Calculated properties

- cubic BN, H–Si complex (Hᵢ–Si_B), charge +1, spin 1/2, about C3v symmetry, nucleus: N with 4 B at 1.57 Å, 3.16 Å from the atom with the most spin, mean of 3 alike: PBEsol on HSE06 geometries (remark: this charge is never the stable one) ¹⁴N Fermi contact hyperfine constant 6.00 MHz, ¹⁴N dipolar HFCC A_dip (A∥ = A_iso + 2A_dip) 0.17 MHz, ¹⁴N nuclear quadrupole coupling constant 0.23 MHz, ∫(ρ↑ − ρ↓) dV over the atom's Voronoi cell 0.003 electrons
- wurtzite AlN [#186], C–B complex (C_N–B_Al), charge +2, spin 1/2, about Cs symmetry, nucleus: N with 1 B at 1.51 Å and 3 Al at 1.92 to 2.00 Å, 2.57 Å from the atom with the most spin, mean of 2 alike: DD-PBE0 on HSE06 geometries ¹⁴N Fermi contact hyperfine constant 5.54 MHz, ¹⁴N dipolar HFCC A_dip (A∥ = A_iso + 2A_dip) 1.44 MHz, ∫(ρ↑ − ρ↓) dV over the atom's Voronoi cell 0.025 electrons